Crystal & Theory & Remark & Result \\
\hline
gas-phase reaction GaH2(SiH3) → GaH + SiH4 & transition-state theory on CCSD(T)//PBE0-D3(BJ) & not checked against measurements & decadic logarithm of k∞ in s⁻¹ at a temperature of 300 °C -1.2; decadic logarithm of k∞ in s⁻¹ at a temperature of 400 °C 0.8 \\
the gas-phase reaction In(OiPr) → InH + Me2CO & transition-state theory on ωB97M(2)//ωB97M-V & not checked against measurements; the saddle lies below the separated products & decadic logarithm of k∞ in s⁻¹ at a temperature of 200 °C -1.0; decadic logarithm of k∞ in s⁻¹ at a temperature of 300 °C 1.5 \\